HISS run on interstitial H in non-crystalline In-Ga oxide of metal ratio In:Ga = 2:1, N = 180 atoms, sample 2 (remark: a learned potential made the glass; the activation energy is too high, to judge by measurements) finished: percolation threshold energy for long-range hopping above the most stable site, charge state +1 = 1.35 eV
HISS run on H_i defect in amorphous In-Ga-Zn oxide, cation ratio In:Ga:Zn = 3:1:2, average over samples (remark: a learned potential made the glass; the activation energy is too high, to judge by measurements) finished: percolation threshold energy for long-range hopping above the most stable site, charge state +1 = 1.34 eV
DFT (r2SCAN) run on oxygen vacancy in low-density amorphous InGaZnO4 (4.75 g/cm³), N = 168 atoms, sample 5 (remark: a learned potential made the glass; not checked against measurements; corrected for the glass's own relaxation) finished: percolation threshold energy for long-range hopping above the most stable site, charge state +2 = 1.26 eV
HISS run on H_i defect in amorphous In-Ga-Zn oxide, cation ratio In:Ga:Zn = 2:2:1, average over samples (remark: a learned potential made the glass; the activation energy is too high, to judge by measurements) finished: percolation threshold energy for long-range hopping above the most stable site, charge state +1 = 1.51 eV
HISS run on H_i defect in amorphous In-Ga-Zn oxide, cation ratio In:Ga:Zn = 1:3:6, N = 154 atoms, sample 1 (remark: a learned potential made the glass; the activation energy is too high, to judge by measurements) finished: percolation threshold energy for long-range hopping above the most stable site, charge state +1 = 1.40 eV
DFT (r2SCAN) run on an O vacancy in amorphous In-Ga-Zn oxide (In:Ga:Zn = 1:1:4), 156-atom sample no. 5 (remark: a learned potential made the glass; not checked against measurements; corrected for the glass's own relaxation) finished: percolation threshold energy for long-range hopping above the most stable site, charge state +2 = 1.27 eV
HISS run on vacant O site in amorphous In–Zn oxide (In:Zn = 1:3), average over samples (remark: a learned potential made the glass; not checked against measurements) finished: percolation threshold energy for long-range hopping above the most stable site, charge state +2 = 1.60 eV
hybrid DFT (HSE06) run on an O vacancy in amorphous In-Ga-Zn oxide (In:Ga:Zn = 1:4:1), 174-atom sample no. 7 (remark: a learned potential made the glass; not checked against measurements) finished: percolation threshold energy for long-range hopping above the most stable site, charge state +2 = 1.65 eV
HSE06 (relaxed in HSE06) run on interstitial H in non-crystalline Ga-Zn oxide of metal ratio Ga:Zn = 5:1, N = 174 atoms, sample 2 (remark: a learned potential made the glass; the activation energy is too high, to judge by measurements) finished: percolation threshold energy for long-range hopping above the most stable site, charge state +1 = 0.94 eV
HSE06 (relaxed in HSE06) run on an O vacancy in amorphous In-Ga-Zn oxide (In:Ga:Zn = 10:1:1), 177-atom sample no. 4 (remark: a learned potential made the glass; not checked against measurements; the highest saddle's energy is only estimated; a lower path may be missing) finished: percolation threshold energy for long-range hopping above the most stable site, charge state +2 = 1.29 eV
hybrid DFT (HSE06) run on interstitial H in non-crystalline Ga-Zn oxide of metal ratio Ga:Zn = 1:5, N = 150 atoms, sample 7 (remark: a learned potential made the glass; the activation energy is too high, to judge by measurements) finished: percolation threshold energy for long-range hopping above the most stable site, charge state +1 = 1.41 eV
DFT (r2SCAN) run on oxygen vacancy (V_O) in amorphous indium gallium zinc oxide with In:Ga:Zn = 1:3:2, N = 168 atoms, sample 1 (remark: a learned potential made the glass; not checked against measurements; corrected for the glass's own relaxation) finished: percolation threshold energy for long-range hopping above the most stable site, charge state +2 = 1.56 eV